DFT (r2SCAN) run on SrCu2(BO3)2 (I-42m) finished: max. atomic moment = 0.65 μB, saturation magnetic polarisation Js = 0.00 T, ferromagnetic stabilization energy relative to the lowest competing magnetic order = -16 meV per magnetic atom
DFT (r2SCAN) run on Cr2W8N11 (Cmmm) finished: max. atomic moment = 1.52 μB, saturation magnetic polarisation Js = 0.00 T, Fermi-level spin polarization magnitude = 0.00 %, ferromagnetic stabilization energy relative to the lowest competing magnetic order = -63 meV per magnetic atom
DFT (r2SCAN) run on V6Ni20ZnGa (P2_1/m) finished: max. atomic moment = 0.38 μB, saturation magnetic polarisation Js = 0.00 T, Fermi-level spin polarization magnitude = 0.00 %
r²SCAN+U run on TlCa5Co2(SeO3)8 (C2) (remark: the magnetic order is undecided) finished: max. atomic moment = 2.51 μB, saturation magnetic polarisation Js = 0.11 T, ferromagnetic stabilization energy relative to the lowest competing magnetic order = 0.0 meV per magnetic atom